Computed values

When an F atom (bonded to C; one of 6 alike) of intact adsorbed hexafluorobutadiene on bare Si(100), with buckled dimers (p(2×2)) (coverage 0.85 per nm²) is calculated with r²SCAN ΔSCF on r²SCAN+rVV10 geometries (remark: its lab check passed, but had no case like this), the BE(F 1s) relative to E_vac of the surface prior to adsorption (single-line experimental calibration) is 691.14 eV.
We ran PBEsol ΔSCF on r²SCAN+rVV10 geometries on an F atom (bonded to C; accepting an H bond from O; one of 2 alike) of intact adsorbed CF2 on hydroxylated α-Al₂O₃(0001) surface with 15.3 bridging OH groups per nm² (coverage 0.73 per nm²) (remark: its lab check passed, but had no case like this) and found that its BE(F 1s) relative to E_vac of the surface prior to adsorption (single-line experimental calibration) is 690.66 eV.
We ran PBEsol ΔSCF on r²SCAN+rVV10 geometries on an F atom (bonded to C; one of 5 alike) of intact adsorbed hexafluoroacetylacetone (enol) on hydroxylated m-HfO₂(1̄11) slab with 2.3 singly coordinated and 2.3 bridge-bonded OH groups per nm² of surface (coverage 0.76 per nm²) (remark: its lab check passed, but had no case like this; at best metastable, as a reacted form is lower; a bond of the surface opens) and found that its BE(F 1s) relative to E_vac of the surface prior to adsorption (single-line experimental calibration) is 693.47 eV.